Calculated properties

C6H6Se4 in P2_1 by r2SCAN+D3(BJ) → formation energy 0.20 eV per atom
ReW2S2Se4 in P3m1 by rev-vdW-DF2 → formation energy -0.48 eV per atom
Hf2ZrN in Cmmm by HSE06 → formation energy -0.99 eV per atom
AgPt6Hf in Cmmm, Cmmm ordered phase by PBEsol → formation energy -0.54 eV per atom